Ti4CoNi7 (P2/m)
functional: DFT-r2SCAN
remark: doubtful: the cell and its end members may not have kept one structure
mixing energy relative to TiCo₂ and TiNi₂ in the Fd-3m structure: -3.166 meV per atom